Computed values

- ScYO3 (space group C2/m), (100) surface, 5.8 Å film: SevenNet-l3i5 (machine-learned potential) surface energy 0.8 J m-2
- CdBiS2Br(010) slab (space group C2/m, monoclinic), 8.0 Å film: PET-MAD-S 1.6 (machine-learned potential) surface energy 0.4 J m-2